r²SCAN gives nickel diffusion by exchange with a vacancy in TiRu (#221) (occupying the Ti lattice site, associated with a missing Ti atom) (remark: this method missed its lab check; an upper bound) an activation energy of diffusion at a fixed vacancy concentration of 2.84 eV.
optB86b-vdW on r2SCAN geometries gives Fe migration by the vacancy mechanism in Ti2AlN (P63/mmc) (on Al's site, paired with a vacancy of Al) (remark: the same calculation in r2SCAN missed its lab check) an activation energy of diffusion at a fixed vacancy concentration of 0.82 eV.
optB86b-vdW on r2SCAN geometries gives gold diffusion by exchange with a vacancy in V2N (#162) (occupying the V lattice site, associated with a missing V atom) (remark: the same calculation in r2SCAN missed its lab check) an activation energy of diffusion at a fixed vacancy concentration of 2.11 eV.
optB86b-vdW on r2SCAN geometries predicts that iron diffusion by exchange with a vacancy in ZrSi2 (#63) (Zr-site substitution with a V_Zr partner, c < a < b setting) (remark: the same calculation in r2SCAN missed its lab check; may not be converged with the cell's size) has an activation energy of diffusion at a fixed vacancy concentration of 2.80 eV.
r²SCAN predicts that potassium diffusion by exchange with a vacancy in WC (#187) (occupying the W lattice site, associated with a missing W atom) (remark: this method missed its lab check; may not be converged with the cell's size) has an activation energy of diffusion at a fixed vacancy concentration of 1.96 eV.
optB86b-vdW on r2SCAN geometries gives tin diffusion by exchange with a vacancy in TiSi (#62) (substituting for Si, with an Si vacancy partner, cell setting b < c < a) (remark: the same calculation in r2SCAN missed its lab check) an activation energy of diffusion at a fixed vacancy concentration of 2.82 eV.
RPBE on r2SCAN geometries predicts that tin diffusion by exchange with a vacancy in TaC (#225) (occupying the C lattice site, associated with a missing C atom) (remark: the same calculation in r2SCAN missed its lab check) has an activation energy of diffusion at a fixed vacancy concentration of 2.84 eV.
r²SCAN gives lithium diffusion by exchange with a vacancy in AlTa2C (#194) (occupying the Al lattice site, associated with a missing Al atom) (remark: this method missed its lab check) an activation energy of diffusion at a fixed vacancy concentration of 1.01 eV.